Relaxed structures from a DFT study of an ordered monolayer of the phosphonic acid C10H6F17O3P (R-PO(OH)2 → RPO3* + H2, R = 1H,1H,2H,2H-perfluorodecyl) on bare Co(0001)

They can include metastable forms, forms that only their symmetry keeps from distorting, and reference structures, such as a clean host or a free molecule. Many lattices were held, and may come from another functional. Learned potentials proposed many of the starting structures, and made any amorphous part.

A slab (20 C, 40 Co, 34 F, 8 H, 6 O and 2 P atoms, net moment 66.9 μB), relaxed in rev-vdW-DF2 with the first 20 atoms held:
110
Lattice="1.2316 10.6666 0 -4.9267 0 0 0 0 42" pbc="T T F"
Co -2.463 1.422 1
Co 0 1.422 1
Co -3.695 3.555 1
Co -1.232 3.555 1
Co -2.463 5.689 1
Co 0 5.689 1
Co -3.695 7.822 1
Co -1.232 7.822 1
Co -2.463 9.955 1
Co 0 9.955 1
Co -3.695 0.711 3.001
Co -1.232 0.711 3.001
Co -2.463 2.844 3.001
Co 0 2.844 3.001
Co -3.695 4.978 3.001
Co -1.232 4.978 3.001
Co -2.463 7.111 3.001
Co 0 7.111 3.001
Co -3.695 9.244 3.001
Co -1.232 9.244 3.001
Co -2.466 1.424 5.018
Co -0.01 1.419 5.034
Co -3.696 3.565 5.006
Co -1.214 3.564 5.036
Co -2.449 5.696 5.021
Co -0.002 5.702 5.047
Co -3.697 7.828 5.049
Co -2.461 9.946 5.042
Co -0.02 9.968 5.027
Co -1.206 7.833 5.057
Co -3.696 0.719 6.947
Co -2.467 2.867 6.932
Co -3.682 4.973 6.945
Co -2.406 7.112 6.945
Co -3.775 9.338 6.945
Co -1.264 0.733 7.004
Co 0.053 2.846 6.966
Co -1.236 4.966 7.011
Co 0.067 7.062 7.056
Co -1.285 9.216 7.076
O -2.125 1.593 8.663
O -2.063 4.15 8.723
O -2.018 8.071 8.685
O 0.842 9.531 8.926
O 0.109 2.811 8.958
O 0.621 6.945 8.964
P -1.39 2.845 9.3
P -3.455 8.183 9.351
H -0.059 1.217 11.144
C -1.579 2.806 11.084
C -3.217 8.207 11.129
H -1.751 6.578 11.164
H -2.644 2.906 11.343
H -2.534 9.049 11.335
H -1.058 3.706 11.454
H -3.403 6.09 11.635
H 0.738 8.449 11.591
H -1.68 0.696 11.659
C -0.962 1.529 11.693
C -2.658 6.898 11.704
C -0.568 1.803 13.135
F -4.455 2.718 13.158
C -2.3 7.136 13.162
F -1.246 8.032 13.228
F -3.887 0.081 13.316
F -0.751 5.366 13.362
F -1.625 2.372 13.807
F -2.888 4.937 13.803
F -3.366 7.713 13.815
F 0.154 10.256 13.79
C -0.105 0.54 13.928
C -1.89 5.859 13.956
C -4.745 0.757 15.458
C -1.623 6.074 15.489
F -3.747 1.677 15.566
F -0.619 6.988 15.611
F -0.104 4.256 15.736
F -1.974 9.618 15.688
F -0.952 1.253 16.034
F -2.761 6.577 16.051
F -2.25 3.889 16.197
F 0.815 9.229 16.167
C -1.229 4.786 16.298
C -3.099 10.136 16.261
C -0.948 5.05 17.826
C -2.81 10.396 17.788
F -3.015 0.62 17.885
F 0.08 5.937 17.93
F -4.375 3.219 18.105
F -1.3 8.571 18.061
F -0.231 0.272 18.357
F -2.068 5.595 18.386
F -3.443 8.213 18.534
F -1.594 2.87 18.567
C -2.424 9.115 18.613
C -0.572 3.769 18.653
C -2.14 9.384 20.132
C -0.291 4.034 20.172
F -1.118 10.277 20.248
F -4.19 4.919 20.295
F -3.727 2.174 20.505
F -0.636 7.532 20.464
F -3.258 9.904 20.717
F -1.407 4.563 20.755
F -0.915 1.874 21.031
C 0.094 2.768 21.005
F -2.746 7.225 21.005
C -1.741 8.123 20.968
F -1.473 8.526 22.232
F 0.356 3.161 22.274

A slab (20 C, 40 Co, 34 F, 8 H, 6 O and 2 P atoms, net moment 66.9 μB), relaxed in rev-vdW-DF2 with the first 20 atoms held:
110
Lattice="1.2316 10.6666 0 -4.9267 0 0 0 0 42" pbc="T T F"
Co -2.463 1.422 1
Co 0 1.422 1
Co -3.695 3.555 1
Co -1.232 3.555 1
Co -2.463 5.689 1
Co 0 5.689 1
Co -3.695 7.822 1
Co -1.232 7.822 1
Co -2.463 9.955 1
Co 0 9.955 1
Co -3.695 0.711 3.001
Co -1.232 0.711 3.001
Co -2.463 2.844 3.001
Co 0 2.844 3.001
Co -3.695 4.978 3.001
Co -1.232 4.978 3.001
Co -2.463 7.111 3.001
Co 0 7.111 3.001
Co -3.695 9.244 3.001
Co -1.232 9.244 3.001
Co -2.472 1.435 5.046
Co -3.689 3.563 5.047
Co -1.223 3.559 5.044
Co -2.456 5.676 5.001
Co 0.018 5.7 5.046
Co -3.703 7.835 5.024
Co -1.214 7.836 5.009
Co -2.464 9.978 5.039
Co -0.005 9.958 5.013
Co -0.015 1.428 5.064
Co -2.431 7.096 6.869
Co -1.295 0.615 6.961
Co -3.73 0.751 7.01
Co -2.423 2.862 7.002
Co 0.056 2.899 7.033
Co -3.661 5.021 7.005
Co -1.195 5 6.957
Co -0.011 7.134 7.014
Co -3.698 9.248 6.974
Co -1.272 9.231 6.98
O -2.664 5.923 8.647
O -2.665 8.504 8.569
O -4.144 1.778 8.741
O -1.37 3.09 8.738
O -1.427 0.503 8.96
O 0.112 7.216 9.084
P -0.684 1.797 9.32
P -3.297 7.226 9.286
H -1.448 5.627 11.039
C -2.772 7.363 11.009
H -1.966 8.115 10.999
C -0.585 1.976 11.101
H -4.062 0.339 11.27
H 0.074 2.838 11.303
H -1.589 2.228 11.479
C -2.263 6.06 11.642
H -3.619 7.773 11.581
H -3.066 5.312 11.725
H 0.427 10.564 11.725
C -0.052 0.701 11.768
F -0.653 7.227 12.949
C -1.742 6.373 13.037
C -4.645 1.005 13.216
F -0.164 4.621 13.247
F -3.59 1.9 13.257
F -1.897 9.884 13.468
F -0.791 1.613 13.828
F -2.279 4.184 13.764
F -2.712 7.032 13.756
C -1.291 5.122 13.858
F 0.887 9.513 13.939
C -3.02 10.419 14.054
C -0.983 5.386 15.377
F -0.003 6.332 15.441
C -3.971 0.013 15.574
F -2.963 0.926 15.659
F -4.32 3.627 15.652
F -1.208 8.882 15.871
F -2.117 5.873 15.959
F -0.177 0.541 16.125
F -1.52 3.195 16.136
C -0.532 4.131 16.209
F -3.349 8.503 16.331
C -2.34 9.415 16.415
C -0.254 4.437 17.73
F -4.187 5.366 17.806
C -2.069 9.721 17.937
F -3.625 2.653 18.039
F -1.057 10.63 18.015
F -1.389 4.953 18.285
F -0.536 7.926 18.266
F -0.828 2.261 18.536
F -3.199 10.262 18.48
C 0.17 3.189 18.584
F -2.674 7.548 18.733
C -1.671 8.469 18.797
C -4.466 3.504 20.092
F -3.45 4.408 20.173
C -1.399 8.783 20.31
F -0.391 9.695 20.405
F -2.95 1.671 20.466
F -0.657 4.033 20.669
F 0.14 6.973 20.694
F -2.527 9.303 20.876
F -0.125 1.368 21.036
C -4.053 2.271 20.963
F -1.967 6.628 21.221
C -0.983 7.549 21.177
F -3.777 2.713 22.212
F -0.737 7.981 22.435

A slab (20 C, 40 Co, 34 F, 8 H, 6 O and 2 P atoms, net moment 67 μB), relaxed in rev-vdW-DF2 with the first 20 atoms held:
110
Lattice="1.2316 10.6666 0 -4.9267 0 0 0 0 42" pbc="T T F"
Co -2.463 1.422 1
Co 0 1.422 1
Co -3.695 3.555 1
Co -1.232 3.555 1
Co -2.463 5.689 1
Co 0 5.689 1
Co -3.695 7.822 1
Co -1.232 7.822 1
Co -2.463 9.955 1
Co 0 9.955 1
Co -3.695 0.711 3.001
Co -1.232 0.711 3.001
Co -2.463 2.844 3.001
Co 0 2.844 3.001
Co -3.695 4.978 3.001
Co -1.232 4.978 3.001
Co -2.463 7.111 3.001
Co 0 7.111 3.001
Co -3.695 9.244 3.001
Co -1.232 9.244 3.001
Co -2.438 1.435 5.022
Co -0.012 1.422 5.041
Co -3.69 3.555 5.04
Co -1.22 3.559 5.015
Co -2.464 5.698 5.006
Co 0.027 5.699 5.038
Co -3.7 7.837 5.023
Co -1.217 7.837 5.039
Co -2.464 9.957 5.033
Co -0.018 9.973 5.077
Co -3.639 0.8 6.893
Co -1.243 5.015 6.912
Co -2.492 7.111 6.936
Co -2.43 2.858 6.971
Co 0.006 2.864 6.987
Co -3.648 4.976 6.999
Co -0.007 7.103 7.015
Co -3.752 9.235 6.978
Co -1.301 9.21 7.022
Co -1.198 0.68 7.159
O -0.933 3.639 8.633
O -0.899 6.206 8.65
O 0.988 10.303 8.714
O -3.058 1.075 8.835
O -3.669 4.895 9.049
O -1.655 9.168 8.966
P -0.253 4.913 9.297
P -2.483 10.418 9.333
C -0.705 4.93 11.035
H -1.771 5.214 11.053
C -2.657 10.475 11.127
H -1.074 2.791 11.26
H -3.709 8.562 11.346
H -4.754 0.447 11.37
H -2.987 0.301 11.526
H -0.129 5.735 11.521
H -1.936 8.454 11.458
H -4.353 3.298 11.746
C -0.489 3.588 11.749
C -2.806 9.071 11.728
C -0.948 3.723 13.194
F -2.29 4.074 13.216
C -2.916 9.159 13.238
F -1.817 7.063 13.413
F -1.624 1.485 13.498
F 0.81 9.747 13.582
F -4.008 7.12 13.728
F -1.911 9.952 13.748
F -0.245 4.733 13.805
F -4.425 1.992 13.894
C -0.787 2.426 14.044
C -2.839 7.79 13.969
C -2.58 7.898 15.514
C -1.128 2.569 15.571
F -2.509 5.531 15.604
F -2.449 2.894 15.651
F -1.258 8.179 15.682
F -3.323 8.921 16.021
F -1.722 0.312 16.086
F -0.372 3.58 16.096
F -4.516 0.906 16.312
C -2.953 6.606 16.311
F 0.619 6.54 16.377
C -0.88 1.313 16.474
F -1.266 5.712 17.708
C -2.344 6.532 17.777
C -1.099 1.611 18.01
F -2.211 2.381 18.175
F -1.955 7.781 18.173
F -3.802 4.776 18.418
F -0.019 2.307 18.463
F 0.871 10.049 18.496
F -1.296 10.492 18.68
C -1.273 0.32 18.888
C -3.277 5.946 18.885
F 0.656 6.843 19.146
F -1.573 4.704 20.03
C -2.54 5.643 20.237
C -1.088 0.579 20.423
F -4.718 0.922 20.667
F -1.966 6.798 20.685
F -1.899 1.612 20.799
F -3.999 3.914 21.041
F 0.607 8.97 21.027
F -1.47 9.65 21.252
C -0.177 10.023 21.346
C -3.431 5.087 21.396
F 0.533 5.963 21.749
F -2.632 4.872 22.468
F 0.076 10.38 22.626

A slab (10 C, 24 Co, 17 F, 4 H, 3 O and 1 P atoms, net moment 40.1 μB), relaxed in rev-vdW-DF2 with the first 12 atoms held:
59
Lattice="-1.2317 6.3999 0 -4.9267 0 0 0 0 42" pbc="T T F"
Co -4.927 1.422 1
Co -2.463 1.422 1
Co -3.695 3.555 1
Co -1.232 3.555 1
Co -4.927 5.689 1
Co -2.463 5.689 1
Co -3.695 0.711 3.001
Co -1.232 0.711 3.001
Co -4.927 2.844 3.001
Co -2.463 2.844 3.001
Co -3.695 4.978 3.001
Co -1.232 4.978 3.001
Co -4.917 1.433 5.049
Co -3.691 3.552 5.014
Co -4.939 5.702 5.035
Co -2.441 5.699 5.011
Co -2.461 1.433 5.053
Co -1.223 3.561 5.059
Co -3.666 5 6.885
Co -3.669 0.701 7.024
Co -1.215 0.737 6.971
Co -4.935 2.827 7.01
Co -2.457 2.861 6.998
Co -1.248 4.993 7.017
O -3.895 3.66 8.576
O -3.909 6.237 8.678
O -1.141 4.915 9.076
P -4.553 4.932 9.29
H -5.028 2.799 10.942
H -2.973 4.677 10.981
C -4.071 4.784 11.016
H -4.299 5.723 11.544
C -4.758 3.573 11.679
F -2.8 2.276 12.045
H -0.758 3.885 12.182
F -0.178 0.908 12.716
C -3.848 2.912 12.696
F -3.287 3.853 13.533
C -4.588 1.853 13.574
F -2.746 0.425 14.033
F -0.693 2.504 14.193
C -3.743 1.114 14.669
F -1.368 5.534 14.729
F -3.197 2.054 15.49
C -4.549 0.094 15.556
F -3.919 5.1 16.077
F -0.642 0.767 16.163
C -4.937 5.783 16.679
F -1.357 3.811 16.756
F -3.19 0.341 17.501
C -5.745 4.767 17.568
F -3.896 3.334 18.065
F -1.819 5.448 18.2
C -4.898 4.041 18.668
F -1.293 2.031 18.822
F -4.358 4.971 19.505
C -0.755 3.022 19.564
F -1.734 3.635 20.263
F -4.804 2.477 20.437

A slab (10 C, 24 Co, 17 F, 4 H, 3 O and 1 P atoms, net moment 40.1 μB), relaxed in rev-vdW-DF2 with the first 12 atoms held:
59
Lattice="-1.2317 6.3999 0 -4.9267 0 0 0 0 42" pbc="T T F"
Co -4.927 1.422 1
Co -2.463 1.422 1
Co -3.695 3.555 1
Co -1.232 3.555 1
Co -4.927 5.689 1
Co -2.463 5.689 1
Co -3.695 0.711 3.001
Co -1.232 0.711 3.001
Co -4.927 2.844 3.001
Co -2.463 2.844 3.001
Co -3.695 4.978 3.001
Co -1.232 4.978 3.001
Co -1.226 3.549 5.013
Co -4.906 5.701 5.037
Co -2.472 5.702 5.011
Co -4.915 1.435 5.053
Co -2.46 1.432 5.052
Co -3.693 3.564 5.061
Co -1.253 4.99 6.882
Co -3.707 0.747 7.024
Co -1.234 0.705 6.979
Co -2.468 2.836 6.992
Co -4.93 2.862 7.015
Co -3.672 4.991 7.015
O -5.934 6.269 8.608
O -1.013 3.687 8.651
O -3.77 4.99 9.069
P -5.285 4.981 9.287
H -3.448 0.611 10.988
C -5.754 5.08 11.018
H -1.923 5.208 10.995
H -5.541 4.123 11.518
C -5.039 6.26 11.711
F -0.809 1.231 11.965
H -4.164 5.901 12.272
C -4.736 0.577 12.67
F -3.462 2.569 12.694
F -1.667 6.072 13.503
C -3.993 1.631 13.551
F -0.905 3.067 13.997
F -2.972 0.975 14.181
C -4.838 2.377 14.64
F -3.522 4.361 14.698
F -0.462 1.442 15.463
C -4.028 3.397 15.524
F -3.003 2.725 16.123
F -0.955 4.793 16.056
C -4.867 4.101 16.654
F -3.514 6.067 16.75
F -5.384 3.137 17.469
C -4.055 5.105 17.552
F -4.667 0.135 18.073
F -3.053 4.415 18.175
C -4.897 5.819 18.664
F -2.331 1.418 18.831
F -5.436 4.88 19.493
C -2.873 0.425 19.568
F -3.128 6.199 20.259
F -3.744 0.969 20.449

A slab (10 C, 24 Co, 17 F, 4 H, 3 O and 1 P atoms, net moment 40.1 μB), relaxed in rev-vdW-DF2 with the first 12 atoms held:
59
Lattice="-1.2317 6.3999 0 -4.9267 0 0 0 0 42" pbc="T T F"
Co -4.927 1.422 1
Co -2.463 1.422 1
Co -3.695 3.555 1
Co -1.232 3.555 1
Co -4.927 5.689 1
Co -2.463 5.689 1
Co -3.695 0.711 3.001
Co -1.232 0.711 3.001
Co -4.927 2.844 3.001
Co -2.463 2.844 3.001
Co -3.695 4.978 3.001
Co -1.232 4.978 3.001
Co -4.935 1.431 5.011
Co -2.442 1.431 5.039
Co -1.23 3.56 5.049
Co -4.922 5.678 5.017
Co -3.683 3.565 5.054
Co -2.462 5.693 5.062
Co -3.713 0.721 6.885
Co -1.205 0.719 7.013
Co -4.93 2.834 6.976
Co -2.474 2.876 7.024
Co -3.696 4.99 7.018
Co -1.232 4.965 6.993
O -3.461 1.994 8.608
O -4.691 5.811 8.656
O -1.293 0.718 9.064
P -2.807 0.707 9.284
H -2.224 2.753 10.948
C -3.276 0.813 11.012
H -4.373 0.934 10.988
H -4.286 6.263 11.52
C -2.567 2.007 11.684
F -4.507 3.362 11.94
H -1.682 1.664 12.239
C -3.494 2.724 12.642
F -2.237 4.727 12.637
F -4.104 1.821 13.489
C -2.755 3.793 13.506
F -4.598 5.225 13.943
F -1.724 3.152 14.135
F -1.061 0.127 14.633
C -3.603 4.541 14.59
F -4.152 3.611 15.418
C -2.798 5.57 15.468
F -3.427 0.562 15.987
F -1.772 4.906 16.074
C -3.641 6.281 16.59
F -1.06 1.849 16.658
F -4.154 5.324 17.414
C -1.6 0.898 17.474
F -3.438 2.346 17.961
F -0.6 0.219 18.108
C -2.446 1.631 18.57
F -1.099 3.623 18.72
F -2.999 0.707 19.406
C -1.653 2.643 19.465
F -0.685 2.02 20.169
F -2.527 3.206 20.332

A slab (10 C, 28 Co, 17 F, 4 H, 3 O and 1 P atoms, net moment 46.2 μB), relaxed in rev-vdW-DF2 with the first 14 atoms held:
63
Lattice="-6.1583 2.1333 0 -4.9267 -4.2666 0 0 0 42" pbc="T T F"
Co -7.39 -2.844 1
Co -4.927 -2.844 1
Co -8.622 -0.711 1
Co -6.158 -0.711 1
Co -3.695 -0.711 1
Co -1.232 -0.711 1
Co -4.927 1.422 1
Co -6.158 -3.555 3.001
Co -9.853 -1.422 3.001
Co -7.39 -1.422 3.001
Co -4.927 -1.422 3.001
Co -2.463 -1.422 3.001
Co -6.158 0.711 3.001
Co -3.695 0.711 3.001
Co -7.392 -2.828 5.033
Co -4.928 -2.826 5.018
Co -8.605 -0.719 5.029
Co -3.702 -0.714 5.02
Co -1.223 -0.713 5.028
Co -4.943 1.416 5.025
Co -6.163 -0.708 5.107
Co -6.167 -3.545 6.933
Co -9.85 -1.422 6.924
Co -2.448 -1.412 6.932
Co -3.693 0.698 6.932
Co -4.874 -1.448 7.016
Co -6.157 0.767 7.049
Co -7.431 -1.449 7.072
O -4.803 -1.43 8.931
O -7.372 -1.474 9.019
O -6.122 0.772 8.983
P -6.089 -0.713 9.462
H -3.892 -0.002 10.897
C -5.938 -0.737 11.255
H -5.911 -1.803 11.537
H -6.836 -0.294 11.711
C -4.649 -0.008 11.698
H -4.863 1.039 11.963
F -1.839 0.083 12.442
F -3.649 -1.993 12.542
C -4.032 -0.707 12.891
C -2.771 0.023 13.457
F -8.064 -2.964 13.773
F -4.957 -0.827 13.906
F -4.829 -4.054 14.342
F -7.818 0.245 14.334
C -2.094 -0.646 14.707
C -0.869 0.141 15.308
F -6.198 -2.864 15.631
F -3.037 -0.779 15.683
F -9.133 -1.779 16.233
F -6.018 0.345 16.293
C -6.408 1.616 16.598
C -10.098 -1.882 17.195
F -4.339 -2.761 17.559
F -1.216 -0.564 17.561
F -4.063 0.462 18.1
F -7.25 -1.623 18.182
C -9.452 -2.569 18.449
C -8.247 -1.79 19.079
F -5.469 1.56 19.425
F -8.632 -0.58 19.538
F -7.773 -2.516 20.118

A slab (10 C, 28 Co, 17 F, 4 H, 3 O and 1 P atoms, net moment 46.4 μB), relaxed in rev-vdW-DF2 with the first 14 atoms held:
63
Lattice="-6.1583 2.1333 0 -4.9267 -4.2666 0 0 0 42" pbc="T T F"
Co -7.39 -2.844 1
Co -4.927 -2.844 1
Co -8.622 -0.711 1
Co -6.158 -0.711 1
Co -3.695 -0.711 1
Co -1.232 -0.711 1
Co -4.927 1.422 1
Co -6.158 -3.555 3.001
Co -9.853 -1.422 3.001
Co -7.39 -1.422 3.001
Co -4.927 -1.422 3.001
Co -2.463 -1.422 3.001
Co -6.158 0.711 3.001
Co -3.695 0.711 3.001
Co -4.947 -2.849 5.036
Co -8.618 -0.709 5.031
Co -6.176 -0.705 5.03
Co -3.693 -0.71 5.002
Co -4.921 1.424 5
Co -7.369 -2.833 5.069
Co -1.23 -0.693 5.076
Co -4.95 -1.451 6.927
Co -9.871 -1.435 6.925
Co -6.061 0.704 6.946
Co -3.678 0.706 6.929
Co -2.513 -1.452 6.956
Co -7.414 -1.384 7.044
Co -6.182 -3.549 7.126
O -8.144 -0.196 8.691
O -5.753 0.671 8.919
O -1.566 0.201 9.007
P -7.218 0.911 9.361
C -7.349 0.619 11.133
F -4.787 -2.891 11.219
H -7.298 -0.477 11.244
H -2.194 -1.202 11.46
H -5.253 1.095 11.535
C -6.244 1.24 11.995
C -5.174 -3.675 12.286
F -6.491 -3.355 12.564
F -4.047 -0.947 13.022
H -6.238 0.718 12.963
F -9.159 -1.397 13.208
C -4.312 -3.269 13.525
C -4.407 -1.793 14.037
F -5.704 -1.534 14.376
F -10.842 -1.951 14.563
F -2.181 -1.63 14.863
F -3.351 0.859 14.936
C -3.478 -1.49 15.276
C -3.646 -0.059 15.9
F -3.737 -2.402 16.256
F -4.946 0.098 16.289
F -7.351 -1.716 16.735
F -1.431 -0.032 16.82
C -2.732 0.213 17.153
C -7.75 -2.589 17.705
F -9.043 -2.321 18.048
F -3.1 -0.639 18.155
F -5.558 -2.506 18.697
C -6.865 -2.295 18.963
F -7.033 -0.994 19.296
F -7.233 -3.062 20.01

A slab (10 C, 28 Co, 17 F, 4 H, 3 O and 1 P atoms, net moment 46.2 μB), relaxed in rev-vdW-DF2 with the first 14 atoms held:
63
Lattice="-6.1583 2.1333 0 -4.9267 -4.2666 0 0 0 42" pbc="T T F"
Co -7.39 -2.844 1
Co -4.927 -2.844 1
Co -8.622 -0.711 1
Co -6.158 -0.711 1
Co -3.695 -0.711 1
Co -1.232 -0.711 1
Co -4.927 1.422 1
Co -6.158 -3.555 3.001
Co -9.853 -1.422 3.001
Co -7.39 -1.422 3.001
Co -4.927 -1.422 3.001
Co -2.463 -1.422 3.001
Co -6.158 0.711 3.001
Co -3.695 0.711 3.001
Co -7.382 -2.849 5.019
Co -8.635 -0.716 5.029
Co -6.158 -0.696 5.024
Co -3.696 -0.709 5.016
Co -1.216 -0.705 5.05
Co -4.927 -2.86 5.054
Co -4.941 1.436 5.06
Co -7.39 -1.424 6.925
Co -4.916 -1.428 6.936
Co -2.462 -1.411 6.934
Co -3.705 0.706 6.935
Co -6.201 -3.53 7.011
Co -6.16 0.66 7.032
Co -9.809 -1.397 7.052
O -6.242 -3.539 8.925
O -9.83 -1.384 8.998
O -6.175 0.647 8.962
P -0.033 -0.002 9.445
H -2.217 -0.712 10.875
C -0.169 0.01 11.236
H -5.122 -3.194 11.528
C -1.457 -0.723 11.672
H -5.428 1.694 11.684
H -7.404 0.358 11.917
F -4.258 -0.818 12.418
F -7.364 -3.012 12.548
C -2.063 -0.04 12.878
C -3.327 -0.768 13.435
F -2.965 -2.051 13.742
F -1.134 0.057 13.891
F -6.19 -0.957 14.316
F -4.44 1.139 14.31
C -4.002 -0.101 14.685
C -5.224 -0.89 15.283
F -4.822 -2.153 15.6
F -3.059 0.036 15.661
F -8.041 -1.105 16.194
F -6.225 1.038 16.282
C -5.842 -0.237 16.576
C -7.082 -1.006 17.162
F -6.684 -2.261 17.523
F -4.875 -0.203 17.541
F -9.935 -1.27 18.135
F -2.05 -1.225 18.054
C -7.737 -0.321 18.41
C -8.939 -1.108 19.035
F -6.8 -0.171 19.391
F -8.552 -2.32 19.484
F -3.258 -2.525 20.078
